Simulation summary

- gaseous GaMe2, name: dimethylgallium: ωB97M-V//ωB97X-D3(BJ) Ga 4p contribution to the orbital from which the electron is removed in vertical ionisation 39 %, Ga 4s contribution to the orbital from which the electron is removed in vertical ionisation 24 %, C 2p contribution to the orbital from which the electron is removed in vertical ionisation 19 %, H 1s contribution to the orbital from which the electron is removed in vertical ionisation 6 %, contribution from outside the free atoms' occupied shells to the orbital emptied by vertical ionisation 8 %, rms radius of the orbital vacated by ionization without geometry relaxation 1.9 Å
- gaseous GaMePh, name: methyl(phenyl)gallium: ωB97M-V//ωB97X-D3(BJ) Ga 4p contribution to the orbital from which the electron is removed in vertical ionisation 42 %, Ga 4s contribution to the orbital from which the electron is removed in vertical ionisation 24 %, C 2p contribution to the orbital from which the electron is removed in vertical ionisation 18 %, C 2s contribution to the orbital from which the electron is removed in vertical ionisation 5 %, H 1s contribution to the orbital from which the electron is removed in vertical ionisation 4 %, contribution from outside the free atoms' occupied shells to the orbital emptied by vertical ionisation 7 %